MnNi2Zn (I4/mmm), (100) surface, 3.7 Å film; HSE12s; largest atomic spin magnetic moment: 4.339 μ_B
ScRhCoIn (F-43m), (110) surface, 4.4 Å film; DFT-PBEsol; work function: 3.95 eV